We ran LDA on Ga incorporated on the Sn sublattice in L12 Pd$_{3}$Sn (Pm-3m, cubic) (site fraction 1/8) (remark: doubtful: it includes the strain energy of another functional's geometry) and found that its ΔE$_{sub}$ is 0.33 eV.
When substitutional Sn in fcc nickel (site fraction 1/27) is calculated with MACE-MPA-0 (machine-learned potential), the ΔE$_{sub}$ is -0.07 eV.